With DFT (r2SCAN), we obtain for the (110) surface of Zn$_{2}$AcCa (Fm-3m, cubic) a work function of 3.05 eV. With r²SCAN+rVV10, we obtain for the (101) surface of Cs$_{2}$GeTe$_{4}$ (Pnma, orthorhombic) an ionization potential of 4.04 eV. Calculations on ErKTe$_{2}$ (R-3m, rhombohedral) with G0W0 with the Bethe-Salpeter equation (from r²SCAN) (remark: 4f levels left out) yield an energy of the lowest direct exciton by G0W0 and the Bethe-Salpeter equation of 3.44 eV and a calculated binding energy of the exciton that the optical gap counts of 0.39 eV. With DFT (r2SCAN), we obtain for Sn$_{4}$Cu$_{4}$La$_{3}$ (Immm, orthorhombic) a calculated band gap of 0.00 eV.